| compound | theory | remark | standard deviation over samples of the activation energy of the defect's diffusivity (charge +1, 100 to 400 °C) [eV] |
|---|---|---|---|
| H_i defect in amorphous In-W-Zn oxide, cation ratio In:W:Zn = 3:1:2 | DD-PBE0 + transition-state theory with r2SCAN prefactors | a learned potential made the glass; the activation energy is too high, to judge by measurements on In-Ga-Zn oxides | 0.18 |
| hydrogen interstitial (H_i) in low-density amorphous InGaZnO4, density 5.24 g/cc | HSE06 (relaxed in HSE06) + transition-state theory with r2SCAN prefactors | a learned potential made the glass; the activation energy is too high, to judge by measurements | 0.17 |